{"formula": "Ti3VC3N", "sg": "Pm-3m", "xc": "DFT-r2SCAN", "volume [Å³ per atom]": 10}
{"formula": "rhombohedral AcAlF6", "sg": "R-3", "xc": "DFT-HSE06", "calculated band gap [eV]": 10.0}